First-principles data

| formula | symmetry | method | result |
|---|---|---|---|
| Ni3OF5 | Amm2 | r²SCAN+U | mean Bader basin volume (Ni) 8.6 Å³; mean Bader basin volume (O) 12.3 Å³; mean Bader basin volume (F) 12.2 Å³ |
| CuCaO₂ | C2/m, no. 12 | r²SCAN+U | mean Bader basin volume (Ca) 11.0 Å³; mean Bader basin volume (Cu) 11.2 Å³; mean Bader basin volume (O) 13.2 Å³ |
| Y3Zn9Ge2 | Immm | r2SCAN | mean Bader basin volume (Y) 16.0 Å³; mean Bader basin volume (Zn) 17.5 Å³; mean Bader basin volume (Ge) 21.8 Å³ |
| InCo₂Y | Pmma, no. 51 | r2SCAN | mean Bader basin volume (Y) 16.1 Å³; mean Bader basin volume (Co) 14.7 Å³; mean Bader basin volume (In) 27.2 Å³ |
| Pt₂Pd₂Fe | I4/mmm, no. 139 | r2SCAN | mean Bader basin volume (Fe) 9.6 Å³; mean Bader basin volume (Pd) 14.8 Å³; mean Bader basin volume (Pt) 16.9 Å³ |
| CsAgMoCl6 | P312 | r²SCAN+U+rVV10 | mean Bader basin volume (Cs) 38.6 Å³; mean Bader basin volume (Ag) 19.4 Å³; mean Bader basin volume (Mo) 12.5 Å³; mean Bader basin volume (Cl) 31.3 Å³ |
| Hf6NiAs2 | P-62m | r2SCAN | mean Bader basin volume (Hf) 16.9 Å³; mean Bader basin volume (Ni) 19.1 Å³; mean Bader basin volume (As) 23.9 Å³ |
| NaLiMnSe2 | P3m1 | r2SCAN | mean Bader basin volume (Na) 9.8 Å³; mean Bader basin volume (Li) 3.6 Å³; mean Bader basin volume (Mn) 15.4 Å³; mean Bader basin volume (Se) 40.0 Å³ |
| GaHgMg₂Li₄ | P4̄m2, no. 115 | r2SCAN | mean Bader basin volume (Li) 4.0 Å³; mean Bader basin volume (Mg) 10.1 Å³; mean Bader basin volume (Hg) 53.6 Å³; mean Bader basin volume (Ga) 51.8 Å³ |
| Zr₂BaLiF₁₁ | I4/m, no. 87 | r2SCAN | mean Bader basin volume (Li) 3.3 Å³; mean Bader basin volume (Ba) 23.7 Å³; mean Bader basin volume (Zr) 9.2 Å³; mean Bader basin volume (F) 13.0 Å³ |
| Cs3LaNb2O8 | P-3m1 | r2SCAN | mean Bader basin volume (Cs) 35.7 Å³; mean Bader basin volume (La) 19.1 Å³; mean Bader basin volume (Nb) 11.6 Å³; mean Bader basin volume (O) 19.2 Å³ |
| Pd₄Ca₂Sb₃ | Cmce, no. 64 | r2SCAN | mean Bader basin volume (Ca) 14.2 Å³; mean Bader basin volume (Pd) 21.7 Å³; mean Bader basin volume (Sb) 24.5 Å³ |
| IrCuBaO₆ | C2, no. 5 | r2SCAN | mean Bader basin volume (Ba) 25.3 Å³; mean Bader basin volume (Cu) 8.4 Å³; mean Bader basin volume (Ir) 10.5 Å³; mean Bader basin volume (O) 14.7 Å³ |
| KPbPu2Cl8 | P2/m | r²SCAN+U | mean Bader basin volume (K) 21.1 Å³; mean Bader basin volume (Pb) 24.8 Å³; mean Bader basin volume (Pu) 23.0 Å³; mean Bader basin volume (Cl) 36.1 Å³ |
| IrRu₅Nb₄ | P1̄, no. 2 | r2SCAN | mean Bader basin volume (Nb) 12.7 Å³; mean Bader basin volume (Ru) 16.9 Å³; mean Bader basin volume (Ir) 18.9 Å³ |
| Ga₄PdY | Cmcm, no. 63 | r2SCAN | mean Bader basin volume (Y) 15.9 Å³; mean Bader basin volume (Pd) 20.1 Å³; mean Bader basin volume (Ga) 18.0 Å³ |